crystal	system	theory	remark	kinetic energy of the slab (at 25.9 fs) [eV]	kinetic energy of the slab (at 30.1 fs) [eV]	kinetic energy of the slab (at 43.5 fs) [eV]	kinetic energy of the slab (at 48.8 fs) [eV]	kinetic energy of the slab (at 55.7 fs) [eV]	kinetic energy of the slab (at 84.2 fs) [eV]
bare monoclinic HfO2(-111)	one impact of a neutral 50 eV Ar atom, incident at 55° from the normal, on a line that passes 1.49 Å from O 0.6 Å below the top and 0.70 Å from Hf 0.9 Å below the top, slab at 0 K, depths below the host's highest atom, negative above it	r2SCAN molecular dynamics	one trajectory, not a mean	0.01	0.03	3.49	4.72	15.72	14.83